{"formula": "ZrSeHBr", "sg": "R3m, No. 160", "xc": "r²SCAN+D3(BJ)", "incompressibility [GPa]": 43}
{"formula": "Ir3AgCu4 intermetallic", "sg": "Cm, No. 8", "xc": "SevenNet-0 (machine-learned potential)", "incompressibility [GPa]": 182}
{"formula": "TiInCl6", "sg": "R-3", "xc": "DFT-r2SCAN", "incompressibility [GPa]": 29}
{"formula": "Sn2SBr2", "sg": "R-3m, No. 166", "xc": "rev-vdW-DF2", "incompressibility [GPa]": 24}